First-principles data

crystal, space group, theory, remark, "E_mix (ref. MgIrZn2 and MgIrLi2, both I4/mmm) [meV atom⁻¹]"
Mg2Ir2LiZn3, "C222, no. 21", r2SCAN, doubtful: the cell and its end members may not have kept one structure, -26.93